First-principles data

S8SiSn3 [No. 12], free-standing 2D crystal, 1 layer / PBE+D3(BJ) / mean distance to the nearest neighbour: 2.443 Å / height between the outermost atoms: 3.000 Å / lattice constant a: 6.171 Å / lattice constant b: 7.145 Å
GaLiS2 (11-20) surface [No. 156], 15.2 Å film / GGA-PBEsol / mean distance to the nearest neighbour: 2.257 Å / distance between the film's outermost nuclei: 14.45 Å / shortest distance between two atoms: 2.141 Å